the gas-phase reaction Al(CH3CH(CH2)CH3)2(Me-amd) → Al(CH3CH(CH2)CH3)(Me-amd)(CH2) + CH3CHCH3 (Me-amd: N,N'-dimethylacetamidinate) was studied in ωB97M-V//PBE0-D3(BJ) (remark: not checked against measurements), where its reaction enthalpy at 298 K equals 343.6 kJ/mol.